Computed values

Formula	System	Theory	Remark	Core-level C 1s binding energy (from the vacuum level of the adsorbate-free surface, calibrated to one measured line) [eV]
α-cristobalite SiO2(101) with 4.9 Q³ silanols/nm²	C atom (in C4H12N, which has no bond to the surface; bonded to 3 H and C; one of 2 alike) of reacted HNEt2 (turned into C4H12N (with H from the slab, with no bond to the surface)), adsorbed at an areal density of 0.61/nm²	HSE06 ΔSCF on r2SCAN+rVV10 geometries	its lab check passed, but had no case like this; other products may be lower	290.94